{"compound": "amorphous HfO2 with 6.7 OH per 100 Å² of surface", "system": "inhibitor layer of pentanenitrile (bound by BuCN + H* → C5H10N*), in-plane cell area 1.19 nm²", "method": "optB88-vdW//r2SCAN+rVV10", "remark": "r2SCAN+rVV10 missed its lab check on layers' densities and losses; one patch of a glass that a learned potential made; this layer may not form", "stepwise reaction energy per added molecule for a coverage increase from 0 to 0.8 molecules/nm² [eV]": -1.28, "stepwise reaction energy per added molecule for a coverage increase from 0.8 to 1.7 molecules/nm² [eV]": -1.46, "stepwise reaction energy per added molecule for a coverage increase from 1.7 to 2.5 molecules/nm² [eV]": -1.33, "stepwise reaction energy per added molecule for a coverage increase from 2.5 to 3.3 molecules/nm² [eV]": -1.39, "stepwise reaction energy per added molecule for a coverage increase from 3.3 to 4.2 molecules/nm² [eV]": -0.80}
{"compound": "bare (110)-oriented tungsten surface", "system": "ordered monolayer of the thiol C4H10S (R-SH → RS* + ½ H2, R = butyl)", "method": "optB88-vdW on rev-vdW-DF2 geometries", "remark": "not checked against measurements; a small difference, which magnifies errors", "grafting energy per additional molecule between grafting densities of 3.54 and 4.04 nm⁻² (negative = favourable) [eV]": -2.5, "grafting energy per additional molecule between grafting densities of 4.04 and 4.72 nm⁻² (negative = favourable) [eV]": -2.6}
{"compound": "a-Si3N4 with 4.3 NH2/nm² and 4.3 NH/nm²", "system": "inhibitor layer of (3-aminopropyl)triethoxysilane (bound by APTES → SiC9H22NO3* + H*, opening a bond of the surface), in-plane cell area 1.16 nm²", "method": "ωB97M-V//r2SCAN+rVV10", "remark": "r2SCAN+rVV10 missed its lab check on layers' densities and losses; one patch of a glass that a learned potential made; sensitive to the site; the slab has a lower form; this layer may not form", "stepwise reaction energy per added molecule for a coverage increase from 0 to 0.9 molecules/nm² [eV]": -1.71, "stepwise reaction energy per added molecule for a coverage increase from 0.9 to 1.7 molecules/nm² [eV]": -1.89, "stepwise reaction energy per added molecule for a coverage increase from 1.7 to 2.6 molecules/nm² [eV]": -1.14}
{"compound": "clean TiO2 anatase (101)", "system": "ordered monolayer of the carboxylic acid C5H10O2 (R-COOH → RCOO* + H*, R = butyl, H* on a surface anion)", "method": "r2SCAN+rVV10 on rev-vdW-DF2 geometries", "remark": "not checked against measurements; a small difference, which magnifies errors; at one density or more, protons moved, so the layer isn't quite the equation's product", "grafting energy per additional molecule between grafting densities of 3.45 and 5.17 nm⁻² (negative = favourable) [eV]": -1.4}
{"compound": "bare monoclinic WO3(001)", "system": "ordered monolayer of the phosphonic acid C2H7O3P (R-PO(OH)2 → RPO3H* + H*, R = ethyl, H* on a surface anion)", "method": "r2SCAN+rVV10 on rev-vdW-DF2 geometries", "remark": "not checked against measurements; a small difference, which magnifies errors; at one density or more, protons moved, so the layer isn't quite the equation's product", "grafting energy per additional molecule between grafting densities of 1.84 and 3.69 nm⁻² (negative = favourable) [eV]": -2.2}
{"compound": "O-terminated TiN(111) with 1 ML O on the sites of the next N layer and H on 1/3 of the O atoms", "system": "inhibitor layer of butylphosphonic acid (bound by BuPO3H2 → BuPO3H2*), in-plane cell area 1.62 nm²", "method": "optB88-vdW//r2SCAN+rVV10", "remark": "r2SCAN+rVV10 missed its lab check on layers' densities and losses", "stepwise reaction energy per added molecule for a coverage increase from 3.7 to 4.3 molecules/nm² [eV]": -2.32, "stepwise reaction energy per added molecule for a coverage increase from 4.3 to 4.9 molecules/nm² [eV]": -1.47, "stepwise reaction energy per added molecule for a coverage increase from 4.9 to 5.5 molecules/nm² [eV]": -0.12}
{"compound": "bare (0001)-oriented α-Al2O3 substrate", "system": "ordered monolayer of the amine C6H7N (R-NH2 → RNH2*, R = phenyl)", "method": "rev-vdW-DF2", "remark": "not checked against measurements; a small difference, which magnifies errors", "grafting energy per additional molecule between grafting densities of 2.56 and 3.41 nm⁻² (negative = favourable) [eV]": -1.8, "grafting energy per additional molecule between grafting densities of 3.41 and 5.11 nm⁻² (negative = favourable) [eV]": -0.6}
{"compound": "amorphous SiO2 with 4.1 OH per nm²", "system": "inhibitor layer of 1,3-diisopropylimidazol-2-ylidene (bound by IiPr + H* → C9H17N2*), 1.45 nm² cell", "method": "r2SCAN+rVV10", "remark": "this method missed its lab check on layers' densities and losses; one more molecule would fit; one patch of a glass that a learned potential made; the slab has a lower form", "stepwise reaction energy per added molecule for a coverage increase from 0 to 0.7 molecules/nm² [eV]": -2.48, "stepwise reaction energy per added molecule for a coverage increase from 0.7 to 1.4 molecules/nm² [eV]": -1.76}